When a neutral Ga monovacancy (VGa) in Zn3GaAlN4 (space group Cc) (36-atom supercell) is calculated with DFT (r2SCAN), the net spin magnetisation per cell is 3 μ_B and the maximum spin magnetic moment on a single atom is 0.620 μ_B.
When Te substituting for Br (site 3 of 6) in RbGaBr6 (space group P1) (1 in 18) is calculated with DD-r2SCANH, the net spin magnetisation per cell is 1 μ_B and the maximum spin magnetic moment on a single atom is 0.627 μ_B.
We ran DFT-PBEsol on N at the O position (NO) (site 4 of 4) in LiInW2O8 (space group C2/c) (1 of 32 replaced) and found that its net spin magnetisation per cell is 1 μ_B and its maximum spin magnetic moment on a single atom is 0.569 μ_B.
We ran hybrid DFT (HSE06) on a neutral Al monovacancy (VAl) (site 7 of 7) in Al7As2Sb5 (space group Cm) (42-atom supercell) (remark: doubtful) and found that its net spin magnetisation per cell is 0.500 μ_B and its maximum spin magnetic moment on a single atom is 0.214 μ_B.
We ran r2SCAN+rVV10 on a neutral Cl vacancy (site 1 of 2) in Cs2NiCl5 (space group I4mm) (32-atom cell) and found that its net spin magnetisation per cell is 3 μ_B and its maximum spin magnetic moment on a single atom is 0.953 μ_B.
When a neutral H monovacancy (VH) in TaSe2H (space group R3m) (28-atom supercell) is calculated with HLE17, the net spin magnetisation per cell is 1.01 μ_B and the maximum spin magnetic moment on a single atom is 0.262 μ_B.
When Co at the Ag position (CoAg) in Ag2CdSnS3Se (space group Cm) (1 of 8 replaced) is calculated with mBEEF (remark: doubtful: the moment doesn't fit the electron count, so bands are partly filled on this k-mesh), the net spin magnetisation per cell is 2.167 μ_B and the maximum spin magnetic moment on a single atom is 1.989 μ_B.
We ran hybrid DFT (HSE06) on a neutral Br monovacancy (VBr) in Tl5Te2Br (space group I4/mcm) (32-atom supercell) (remark: doubtful) and found that its net spin magnetisation per cell is 0.000 μ_B and its maximum spin magnetic moment on a single atom is 0.000 μ_B.